First-principles data

formula & space group & case & method & result \\
\hline
AgCd2AlS4 & I-42m & - & AK13 & harmonic mean of the directional hole effective masses 2.018 m_e \\
TiMoGe4 & C2/m & on the lattice of VMoGe4 & r2SCAN meta-GGA & ρ(300 K) 15.0 μΩ·cm \\